First-principles data

According to HSE, interstitial Ga ($\mathrm{Ga_{i}}$) in c-silicon (at the global minimum of its migration energy profile) (remark: the same calculation in r2SCAN missed its lab check) has a relaxation volume (charge +1, Fermi level at the valence band top) of 14.9 Å³ and a relaxation volume (charge +1, Fermi level at the conduction band bottom) of 12.1 Å³.
At the rev-vdW-DF2 level, CH3C(CH3)NH adsorbed on Si-terminated TaSi2(10-12) (remark: this method missed its lab check) shows an adsorption energy (negative if bound) of -1.77 eV and a formation energy (against CH4(g), NH3(g) and H2(g)) of 1.36 eV.
At the HSE06 ΔSCF on r²SCAN geometries level, a Ga atom (neighbours O at 1.81, 1.82, 1.87 and 1.91 Å; nearest metal Zn at 3.08 Å; 2.39 Å from the defect) at interstitial H (charge +1; as a hydroxyl; nearest metals Ga at 2.4 Å, Zn at 2.5 Å, Ga at 2.9 Å, In at 3.0 Å and In at 3.0 Å) in amorphous 1:3:2 indium-gallium-zinc oxide (remark: not checked against measurements; a learned potential made the glass; without the cell's charged background, about 0.2 eV higher per unit of positive charge) shows a core-level Ga 2p binding-energy shift (relative to its element's mean in the defect-free film) of 0.54 eV.
At the ωB97M-V//r²SCAN+rVV10 level, the etch reaction ZnO(s) + 2 HCl(g) + NMe3(g) → ZnCl2(NMe3)(g) + H2O(g) of crystalline ZnO (P63mc) (remark: only r2SCAN+rVV10 has a lab check's verdict) shows an overall reaction energy per atom removed of -1.09 eV.
According to rev-vdW-DF2, a 6-atom Al nanocluster on the hydroxylated α-Al$_2$O$_3$(0001) surface carrying 15.3 bridging OH per nm² (without surface reaction) (remark: the same calculation in r2SCAN+rVV10 missed its lab check; rests on an intact structure that is metastable against reacting with the surface; the flat form isn't level) has an energy of the heaped or upright form less the flat-lying form of -1.32 eV.
According to HSE06 on r²SCAN+rVV10 geometries, an unsupported 6-cation-layer ZrO$_2$ (100) slab cleaved from the centrosymmetric orthorhombic Pbcn phase (bare slab, Miller indices for a 5.0 × 5.6 × 5.2 Å cell) (remark: this method missed its lab check; the Pbcn crystal isn't quite a minimum; it may have no barrier to the lower form; only metastable; the k-mesh can miss a band edge) has an ionisation energy (from the bulk band edge, face with the higher vacuum level) of 8.95 eV and an ionisation energy (from the bulk band edge, face with the lower vacuum level) of 8.95 eV.
According to ωB97M-V/SMD//B3LYP-D4, the Si-N cleavage reaction in the SiN_x wet etch by aqueous H$_3$PO$_4$ (model cluster Si(NH$_2$)$_2$F-NHSiH$_3$) (explicit solvation by 6 further H2O, 1 mol dm⁻³ etchant, by an associative mechanism) (remark: this method missed its lab check) has a Gibbs energy of the reactant complex relative to the separated reactants (25 °C) of -1.4 kJ/mol, a Gibbs energy of the first transition state relative to the separated reactants (Si-O forms, 25 °C) of -0.8 kJ/mol, a Gibbs energy of the first intermediate relative to the separated reactants (adduct, 25 °C) of -48.5 kJ/mol, a Gibbs energy of the second transition state relative to the separated reactants (H transfer, 25 °C) of -38.0 kJ/mol, a Gibbs energy of the second intermediate relative to the separated reactants (adduct, 25 °C) of -73.6 kJ/mol and a Gibbs energy of the third transition state relative to the separated reactants (Si-O forms, 25 °C) of -41.9 kJ/mol.
According to r²SCAN+rVV10, La,Ta-codoped polar orthorhombic Hf$_{0.5}$Zr$_{0.5}$O$_2$ (Pca2₁) with 6.25% La and 6.25% Ta on the cation sites (at zero stress, one Hf$_{14}$Zr$_{14}$La$_2$Ta$_2$O$_{64}$ SQS realization, spatially uniform switching, roles of polar and spacer layers exchanged) (remark: not checked against measurements) has an energy of the reversed state relative to the start, with the dopants left in place of -4.1 meV per formula unit and a spontaneous polarization (half the charge switched along c) of 52.0 μC/cm².